Calculated properties

Within GGA-PBE, O5STi (No. 62) is found to have a longest S bond length in the first coordination shell of 1.489 Å.

Within GGA-PBE, NaLi2Bi3S6 (C2/m) (+1.5% biaxial strain in the (010) plane) is found to have a longest S bond length in the first coordination shell of 2.925 Å and an out-of-plane strain normal to (010) of -0.799 %.

HfS2Se2Sn (No. 6) ((100) biaxial strain, ε∥ = +2.4%, ε⊥ = 0) was studied in PBE+D3(BJ) (remark: doubtful), where its longest S bond length in the first coordination shell equals 2.840 Å.

vanadium tin sulfide (VSn3S8) (No. 10) (ε_[100] = -1.5%, uniaxial) was studied in PBE+D3(BJ), where its longest S bond length in the first coordination shell equals 2.579 Å and its mean transverse normal strain equals 0.516 %.

Within GGA-PBE, marcasite ferrous disulfide (+3% (001) biaxial strain) is found to have a longest S bond length in the first coordination shell of 2.327 Å and an out-of-plane strain normal to (001) of -1.399 %.

As2S3 (P-1) (-2.25% uniaxial strain along [100]) was studied in PBE+D3(BJ), where its longest S bond length in the first coordination shell equals 2.304 Å and its mean transverse normal strain equals 1.057 %.

BiSbSTe2 (Cm) (+1.6% biaxial strain in the (100) plane) was studied in PBE+D3(BJ), where its longest S bond length in the first coordination shell equals 3.038 Å and its out-of-plane strain normal to (100) equals -1.769 %.

Sn2S3Se (Pmc21) (+1% uniaxial strain along [010]) was studied in PBE+D3(BJ), where its longest S bond length in the first coordination shell equals 2.613 Å and its mean transverse normal strain equals -0.271 %.

Within PBE+D3(BJ), WMo3S8 (Pmm2) (at 4.5 GPa) is found to have a longest S bond length in the first coordination shell of 2.391 Å and a change in cell volume of -6.296 %.

niobium tungsten sulfide (NbW3S8) (No. 25) (+1% (010) biaxial strain) was studied in PBE+D3(BJ), where its longest S bond length in the first coordination shell equals 2.460 Å and its out-of-plane strain normal to (010) equals -0.259 %.

thallium tantalum sulfide (TlTaS3) (No. 62) (ε_[100] = +1.5%, uniaxial) was studied in r²SCAN, where its longest S bond length in the first coordination shell equals 2.765 Å and its mean transverse normal strain equals -0.532 %.

MoReS2Te2 (No. 44) (-1.5% (001) biaxial strain) was studied in GGA-PBE, where its longest S bond length in the first coordination shell equals 2.362 Å and its out-of-plane strain normal to (001) equals 1.581 %.

S6Se2Sn3Ti (No. 8) (+2.4% (001) biaxial strain) was studied in GGA-PBEsol, where its longest S bond length in the first coordination shell equals 2.682 Å and its out-of-plane strain normal to (001) equals -1.230 %.

Ga4S2SeTe (No. 42) (ε_[001] = -0.5%, uniaxial) was studied in r²SCAN, where its longest S bond length in the first coordination shell equals 2.305 Å and its mean transverse normal strain equals 0.078 %.

Within PBE+D3(BJ), SnPtS4 (C2/m) (+1.5% biaxial strain in the (001) plane) is found to have a longest S bond length in the first coordination shell of 2.578 Å and an out-of-plane strain normal to (001) of -0.616 %.

Within GGA-PBEsol, Hf2S7SeSn2 (No. 1) (+1% (001) biaxial strain) is found to have a longest S bond length in the first coordination shell of 2.861 Å and an out-of-plane strain normal to (001) of -0.827 %.